First-principles data

## Ge(001)-(2×1):Cl, reaction PH3(g) + Cl* → PH2* + HCl(g) (exchange with a surface group; the two bonds swap partners) at a surface Ge atom, surface supercell of 2.56 nm²
rev-vdW-DF2//r2SCAN+rVV10 results
remark: not checked against measurements
adsorption energy of the reactant before it reacts (negative values mean binding): -0.12 eV
reaction energy after desorption of the gaseous product, relative to the separated reactants: 0.12 eV
reaction energy ΔE, separated reactants → adsorbed products (before desorption): 0.08 eV
energy of desorption of the gaseous product: 0.04 eV

## amorphous SiO2 containing 1.4 free OH per nm², ligand transfer O* + CH3COCl → O-CO(CH3)* + Cl*, which hands Cl to a top Si atom (originally bonded to 4 O), cell area 1.45 nm²
r2SCAN+rVV10 results
remark: not checked against measurements; one patch of a glass that a learned potential made; the site is in a strained three-membered ring; the surface is metastable, as it has a lower form
ΔE_ads before reaction (negative if bound): -0.96 eV
product energy with respect to the separated reactants: -1.56 eV
reaction energy ΔE = E(product) − E(separated reactants), most favorable site found: -1.72 eV

## H/Si(110) surface, H-covered everywhere but the reaction site, reaction Si2H6(g) → Si2H5* + H* (dissociative adsorption) at two top atoms that face each other across a trough (bare Si and bare Si), surface supercell of 1.25 nm²
HSE06-D3(BJ)//r2SCAN+rVV10 results
remark: not checked against measurements
adsorption energy of the reactant before it reacts (negative values mean binding): -0.42 eV
E_rxn (product vs. separated reactants): -2.67 eV

## hydroxylated α-Al2O3(0001) surface bearing 15.3 bridging OH per nm², reaction O-H* + SiH3Me → O-SiH2Me* + H2 (first ligand exchange), simulation cell of area 1.37 nm²
r2SCAN+rVV10 results
remark: not checked against measurements
ΔE_ads of the pre-reaction complex (negative when bound): -0.38 eV
ΔE from infinitely separated reactants to infinitely separated products: -0.81 eV
E_rxn at the preferred site among those considered (non-interacting reactants to non-interacting products): -1.08 eV
ΔE (separated reactants → adsorbed products, before desorption): -0.91 eV
volatile by-product desorption energy: 0.10 eV

## β-Si3N4(0001) slab with 6.0 NH2 and 6.0 NH surface sites per nm², reaction Si-N-H* + Si2Cl6 → Si-N-Si(SiCl3)Cl2* + HCl (next cycle's ligand exchange; following N-H* + SiCl4 → N-SiCl3* + HCl and then N-SiCl3* + NH3 → N-SiCl2(NH2)* + HCl and then N-SiCl2(NH2)* + NH3 → N-SiCl(NH2)2* + HCl and then N-SiCl(NH2)2* + NH3 → N-Si(NH2)3* + HCl; the grafted Si is bonded to one NH of the surface; SiCl3 = trichlorosilyl), simulation cell of area 1.50 nm²
rev-vdW-DF2//r2SCAN+rVV10 results
remark: not checked against measurements
ΔE_ads of the pre-reaction complex (negative when bound): -0.99 eV
ΔE from infinitely separated reactants to infinitely separated products: -0.30 eV
E_rxn at the preferred site among those considered (non-interacting reactants to non-interacting products): -0.40 eV
ΔE (separated reactants → adsorbed products, before desorption): -0.71 eV
volatile by-product desorption energy: 0.41 eV